First-principles data

compound	symmetry	case	method	remark	workfunction [eV]
NbV$_2$Ga$_2$	-	(001) film, film thickness ca. 10 Å, Miller indices {110} in the underlying tetragonal lattice, Ti substitution at the outermost V positions	DFT-PBEsol	-	3.07
Fe2Hf3Si4	C2/m	(010) surface, 5.8 Å film	HSEsol	-	4.43
Zr2AsN	-	(110) film, about 8 Å thick ({100} on the underlying cubic axes), with P for the outermost As	DFT-PBEsol	-	3.39
PdCo$_2$Ta$_4$Se$_{12}$	-	sheet	TM	-	5.09
MoRh$_3$Al$_2$(110) surface	P4/mmm	4.0 Å thick layer	DFT-PBEsol	-	4.79
Ir$_2$CoZn	-	(110) film, slab thickness of about 8 Å	DFT-r2SCAN	doubtful	4.99
ZrCuGeAs(100) surface	P4/nmm	9.2 Å thick layer	DFT (LDA)	-	4.70
Ta2NiAl3	P63/mmc	(10-10) surface, 4.4 Å film	DFT (LDA)	-	4.11
ZrTi$_3$Te$_8$	-	neutral tellurium monovacancy (V$_\text{Te}$) (next to 2 Ti and 1 Zr) in a sheet, 36-atom simulation cell	r2SCAN+rVV10	-	4.84
BaLaPd2P2	P-3m1	(11-20) surface, 10.5 Å film	DFT-HSE06	-	3.48
FePt2	P-62m	(10-10) surface, 19.1 Å film	DFT-r2SCAN	-	5.04
V$_2$In(100) surface	I4/mmm	7.9 Å thick layer	DFT-r2SCAN	-	3.56
La$_2$AgCu(100) surface	Pmn2$_1$	4.7 Å thick layer	DFT-r2SCAN	-	2.94
Ag$_9$Cu(110) surface	Pmmm	4.6 Å thick layer	DFT (LDA)	-	5.03
SrCaAu$_2$Zn$_2$(11$\bar{2}$0) surface	P$\bar{3}$m1	9.0 Å thick layer	HSE12s	-	3.15
Zr$_4$ZnSb(101) surface	P4/mcc	4.3 Å thick layer	SG4	-	3.74